Calculated properties

the product complex of the vapor-phase ligand redistribution Hf(CH3O)4 + Si2H6 → HfH(CH3O)3 + CH3OSiH2SiH3 (spin multiplicity 1) was studied in PW6B95-D3(BJ)//ωB97X-D3(BJ) (remark: not checked against measurements), where its relative enthalpy ΔH at 298 K (isolated reactants taken as zero) equals 20.4 kJ/mol.
a single gas-phase pair of neutral Ar and Cs atoms (lowest-energy state found, with respect to the isolated atoms) was studied in scalar-relativistic MP2 (remark: not checked against measurements), where its interatomic potential at 0.9 Å equals 275.9 eV, its interatomic potential at 1 Å equals 193.7 eV, its interatomic potential at 1.1 Å equals 137.0 eV, its interatomic potential at 1.2 Å equals 96.73 eV, its interatomic potential at 1.3 Å equals 68.98 eV and its interatomic potential at 1.4 Å equals 50.36 eV.
the gas-phase reaction CoI2 → Co + I2 was studied in ωB97M-V//PBE0-D3(BJ) (remark: not checked against measurements; spin-orbit coupling is treated only roughly), where its molar enthalpy of reaction at 298 K equals 370.8 kJ/mol.
Within r²SCAN+rVV10, the reaction O-H* + O-GaMe2* → (O)2GaMe* + CH4 (later ligand exchange; following O-H* + GaMe3 → O-GaMe2* + CH4; the grafted Ga is bonded to one O and one OH of the surface) on amorphous SiO2 with 4.1 OH per nm² (1.45 nm² cell) (remark: one patch of a glass that a learned potential made) is found to have a Bader partial charge of the reacting oxygen atom at the transition state of -1.49 e, a Bader partial charge of the reacting hydrogen atom at the transition state of 0.49 e, a Bader partial charge of the reacting gallium atom at the transition state of 1.65 e and a Bader partial charge of the reacting carbon atom at the transition state of -0.52 e.
Within r²SCAN+rVV10 on rescaled r²SCAN geometries, a S interstitial in W (Im-3m, no. 229) (P_H2S = P_H2 = 1 bar, solid solution only, compounds not considered) (remark: not checked against measurements) is found to have a base-10 logarithm of the solid solubility of sulfur at 100 °C in atoms per matrix atom of -86.2, a base-10 logarithm of the solid solubility of sulfur at 400 °C in atoms per matrix atom of -48.9 and a base-10 logarithm of the solid solubility of sulfur at 800 °C in atoms per matrix atom of -31.5.
Within RPBE on rescaled r²SCAN geometries, a free-standing [110] nanowire (d = 1.69 nm) of Ir (Fm-3m, no. 225) (43-atom repeat unit) (remark: this method missed its lab check on elements' work functions) is found to have a work function Φ of 5.17 eV.
Within r²SCAN on r²SCAN+rVV10 geometries, a Cl atom (no bond to the surface; accepting 2 H bonds from N) of reacted HCl (split into Cl (with no bond to the surface) and H (on N)) on Si(100)-(2×1):H,NH2 with one of each on every dimer and all NH2 along the same edge of the row (0.85 nm⁻² coverage) (remark: other products may be lower) is found to have an initial-state Bader charge of Cl (no core hole) of -0.75 e, a final-state partial charge on Cl from Bader analysis, including the charge of the core hole of 0.00 e and a Bader electron gain ΔN of the adsorbate in response to core ionization (overestimates the transferred charge) of 0.25.
Within RPBE//rev-vdW-DF2, Ru(cyclo-C(CHCH3)CHCHCHCHCH)* → Ru* + cyclo-C(CHCH3)CHCHCHCHCH* on Ru(10-11) (remark: this method puts whole depositions too far uphill) is found to have a reaction energy for separately adsorbed reactants and products of -0.14 eV.
Within PBEsol, the band of the Si-N stretch of N bonded to two C and Si (one mode per cell) at the reacting site after the step O-H* + SiMe2(NMe2)2 → O-SiMe2(NMe2)* + HNMe2 on (0001)-oriented α-Al2O3 with a hydroxylated surface (15.3 bridging OH sites/nm²) (slab model with a cell area of 1.4 nm²) (remark: the product may have lower forms) is found to have an average length of the bonds undergoing the stretching vibration of 1.774 Å.
Within ωB97M-V/SMD//B3LYP-D4, the aqueous oxidation of the Si-Ge bond of Si(OSiH3)(GeH3)2-GeH3 (a cluster model of SiGe under its native oxide) by peracetic acid (3 further explicit waters, etchant at 1 mol/L, one-step oxidation) (remark: this method missed its lab check; ωB97M-V's barriers for Ge and SiGe are far above those from measured etch rates) is found to have a ΔG‡ component at 25 °C from the electronic energy in vacuum of 64.6 kJ/mol, a continuum solvation contribution to ΔG‡ at 25 °C of -27.1 kJ/mol, a zero-point energy contribution to the Gibbs free energy of activation at 25 °C of 2.0 kJ/mol, a thermal enthalpy term in the activation free energy at 25 °C of -0.6 kJ/mol and a contribution of the entropy of activation to ΔG‡ at 25 °C (−TΔS‡) of 59.8 kJ/mol.
An O atom (bonded to 1 In, 1 Ga and 2 Zn; 3.23 Å from the defect) at an O vacancy (charge +2; the missing O was bonded to 2 In and 2 Zn; nearest metals Zn at 1.6 Å, Zn at 1.9 Å, In at 2.5 Å, In at 2.6 Å and Ga at 3.0 Å) in InGaZnO4 quenched into the amorphous state at 270 K ps⁻¹ was studied in HSE06 on r²SCAN geometries (remark: such values missed their lab check; a learned potential made the glass; includes a lasting rearrangement of the glass), where its ¹⁷O C_Q equals -1.35 MHz.
An F atom (in F5Mo; bonded to Mo; F-Mo 1.91 Å) of the adsorbed product of the step N-H* + MoF6 → N-MoF5* + HF on Si3N4(0001) (β phase, NH2: 6.0 nm⁻², NH: 6.0 nm⁻²) (0.67 nm⁻² coverage) was studied in HSE06 ΔSCF on r²SCAN+rVV10 geometries (remark: its lab check passed, but had no case like this; the product may have lower forms; less sure, as electrons probably drifted into a level that the hole pulls down), where its F 1s binding energy (referenced to the vacuum level of the adsorbate-free surface, calibrated to one measured line) equals 686.73 eV.
Within B2GP-PLYP-D3(BJ)//ωB97X-D3(BJ), the gas-phase DEA reaction SiH(NCO) + e⁻ → Si(NCO)⁻ + H (remark: not checked against measurements) is found to have a minimum energy thermochemically required for the reaction at 0 K of 1.80 eV.
a shorted MIM capacitor with a wurtzite Al0.67Sc0.33N(0001) dielectric and Pt(111) electrodes (8 cation planes thick, ordered alloy with zigzag chains of the rarer cation, fcc Pt strained to fit the film, abrupt single-domain model, with Al in place of all the outermost cations at its top interface, polarized away from the top interface) was studied in RPBE on r²SCAN+rVV10 geometries (remark: not checked against measurements), where its internal electric field along the film normal (positive along the polarization) equals 1.2 MV/cm.
the aqueous conversion of [Ce(NH3)(H2O)8]⁴⁺ (tricapped trigonal prismatic, singlet) to [Ce(NH3)(H2O)7]⁴⁺ (square antiprismatic, singlet) (balanced with H2O(l)) was studied in ωB97M-V/SMD//B3LYP-D4 with 12 explicit outer waters and a learned potential's vibrations (remark: not checked against measurements; unsure by about 10 kJ/mol), where its standard Gibbs free energy change at 25 °C equals 5.0 kJ/mol.
Sb_Ta in the outermost atomic layer of Ta(110) was studied in BEEF-vdW on rescaled rev-vdW-DF2 geometries (remark: the same calculation in rev-vdW-DF2 missed its lab check on pure metals), where its substitution energy of Sb for Ta (Sb referenced to gas-phase SbH3 minus 3/2 H2, Ta to solid Ta) equals -3.05 eV and its segregation energy E_seg with respect to the same type of site at a depth of 4.6 Å (negative if this site is favoured) equals -1.58 eV.
I in place of one Al atom 2.4 Å below the Al(111) surface (I relaxes off the site) was studied in r²SCAN+rVV10 on rescaled rev-vdW-DF2 geometries (remark: the same calculation in rev-vdW-DF2 missed its lab check on pure metals; in this small cell a structure with slid planes lies lower), where its substitution energy of I for Al (I referenced to gas-phase HI minus ½ H2, Al to solid Al) equals 2.71 eV and its segregation energy E_seg with respect to the same type of site at a depth of 4.7 Å (negative if this site is favoured) equals -0.28 eV.
Within LC-ωPBE-D3(BJ)/SMD//B3LYP-D4 with no outer waters, the aqueous conversion of [Co(NH3)(H2O)5]³⁺ (octahedral, singlet) to [Co(NH3)(H2O)5]³⁺ (octahedral, quintet) (remark: not checked against measurements) is found to have a standard Gibbs free energy change at 25 °C of 61.4 kJ/mol.
Within r²SCAN with HSE06 band edges, a P interstitial in trigonal LiNbO3 (remark: a lower state may be missing; an unsure finite-size correction; the host's gap is unsure) is found to have a (+3/+5) transition level above the valence band of 2.89 eV and a (+3/+5) transition level below the conduction band of 2.14 eV.
A C interstitial in gallium arsenide (GaAs) (charge 0, spin 1, about Cs symmetry, nucleus: As with 4 Ga at 2.42 to 2.46 Å, 4.91 Å from the atom with the most spin, mean of 2 alike) was studied in DD-PBE0 on HSE06 geometries (remark: the isotropic part lacks core polarization), where its ⁷⁵As isotropic hfcc equals 30.8 MHz and its ⁷⁵As anisotropic hyperfine constant b (A∥ = a + 2b) equals 4.87 MHz.
Within transition-state theory on rev-vdW-DF2//r²SCAN+rVV10, the reaction Hf(NMe2)4 → Hf(NMe2)3* + NMe2* (Hf(NMe2)4 = tetrakis(dimethylamido)hafnium) at a full inhibitor layer of butylamine (bound by BuNH2 → C4H10N* + ½ H2; 6.1 per nm²) on bare Cu(111) surface (surface cell area 1.48 nm², p = 10 Pa) (remark: not checked against measurements; a surface atom is drawn up, over an unknown barrier; from a constrained structure, not a true saddle; its electronic state is in doubt; with estimated vibrations) is found to have a log10 of the surface reaction rate constant relative to the adsorbed state, k in s⁻¹, T = 250 °C of -25.8.
amorphous gallium zinc oxide (2:1 Ga:Zn) with one O replaced by F (at an O site with original Ga–O bond lengths of 1.87, 1.90 and 1.94 Å) was studied in DD-PBE0 (remark: a learned potential made the glass; not checked against measurements; one site in one model), where its reaction energy ΔE for V_O (charge 0) + ½F2 → filled site (charge +1) with E_F at the conduction band minimum (negative if favourable) equals -3.04 eV and its reaction energy ΔE for V_O (charge +2) + ½F2 → filled site (charge +1) with E_F at the conduction band minimum (negative if favourable) equals -5.45 eV.
Within r²SCAN with a full core hole, an O atom (neighbours In at 2.15 Å (which has 6 O), In at 2.17 Å (5 O), In at 2.22 Å (6 O), Zn at 2.34 Å (5 O)) in amorphous multicomponent oxide with In, Ga and Zn cations in a mole ratio of 5:1:6 (no defects, quench #1, broadening = 1 eV, energy calibrated to expt. ZnO peak) (remark: such values missed their lab check; a learned potential made the glass) is found to have an O K-edge absorption onset at a cross section of 0.25 Mb of 531.15 eV, a center of mass of the O K-edge XAS spectrum between 528 and 548 eV of 538.03 eV, an O K-edge NEXAFS peak position (1st of 3) of 532.8 eV, an energy of the 2nd of 3 peaks in the O K-edge XANES of 537.7 eV and an O K-edge absorption peak energy (3rd of 3 peaks) of 539.8 eV.
Within LC-ωPBE-D3(BJ)/SMD//B3LYP-D4, the reaction of H2O2 with GeH2F(GeH3) in water to give H2O and GeH2F(OGeH3) (in pure water, 1 M undissociated molecules, continuum solvation only) (remark: checked against only a few measurements) is found to have a ΔG_rxn at 25 °C of -365.5 kJ/mol.